Calculated properties

rev-vdW-DF2 predicts that SiHN(C(CH₃)(NCH(CH₃)₂))(CH(CH₃)₂) adsorbed on the Si termination of CoSi₂(111) has a total net Bader charge summed over the adsorbate atoms of -0.10 e, a work function change upon adsorption at one adsorbate per 1.49 nm² of -1.34 eV and a harmonic ν_max of the adsorbate of 3104 cm^-1.